4H-SiC [P63mc], interstitial Cu, 4H polytype, charge +1, no free-carrier scattering, 1e20 defects/cm³, averaged over directions | HSE06 (partly with r2SCAN force constants) + T-matrix and Boltzmann transport (remark: the same calculation in r2SCAN missed its lab check on dopants that give free carriers; the defect's scattering is probably a little low; from a small supercell, whose images affect the defect strongly) | lattice thermal conductivity κL at room temperature with the defect modeled as a massless force-constant perturbation 320 W/m-K
diamond (carbon), Nb_C center, q = -1, 2S = 2, no scattering by free electrons or holes | HSE06 (partly with r2SCAN force constants) + T-matrix and Boltzmann transport (remark: the same calculation in r2SCAN missed its lab check on dopants that give free carriers; leaves out scattering by the defect's spin or reorientation; from a small supercell, whose images affect the defect strongly) | lattice thermal conductivity (LTC) with 1 × 10^17 defects/cm^3 at room temperature 2580 W/m-K | κ_lat(300 K) at a defect concentration of 1×10¹⁸ cm⁻³ 2400 W/m-K | lattice thermal conductivity at room temperature for a defect concentration of 1 × 10¹⁹ cm⁻³ 1610 W/m-K | lattice thermal conductivity at room temperature for a defect concentration of 1 × 10²⁰ cm⁻³ 505 W/m-K
α-alumina [R-3c], vanadium-for-aluminum substitution, charge state -1, 3 unpaired electrons, free-carrier scattering neglected, defect concentration 1 × 10²⁰ cm⁻³, directionally averaged | HSE06 (partly with r2SCAN force constants) + T-matrix and Boltzmann transport (remark: the same calculation in r2SCAN missed its lab check on dopants that give free carriers; the defect's scattering is probably a little low; leaves out scattering by the defect's spin or reorientation) | lattice contribution to thermal conductivity at room temperature including boundary scattering with Lb = 20 nm 11.6 W/m-K | lattice contribution to thermal conductivity at room temperature including boundary scattering with Lb = 100 nm 19.0 W/m-K | lattice contribution to thermal conductivity at room temperature including boundary scattering with Lb = 1000 nm 28.0 W/m-K
zinc-blende GaAs [F-43m], Sc on Ga's site, neutral | r2SCAN + T-matrix and Boltzmann transport (remark: this method missed its lab check) | lattice thermal conductivity (LTC) with 1 × 10^17 defects/cm^3 at room temperature 42.5 W/m-K | κ_lat(300 K) at a defect concentration of 1×10¹⁸ cm⁻³ 42.1 W/m-K | lattice thermal conductivity at room temperature for a defect concentration of 1 × 10¹⁹ cm⁻³ 38.7 W/m-K | lattice thermal conductivity at room temperature for a defect concentration of 1 × 10²⁰ cm⁻³ 25.8 W/m-K | lattice thermal conductivity at room temperature for a defect concentration of 1 × 10²¹ cm⁻³ 11.5 W/m-K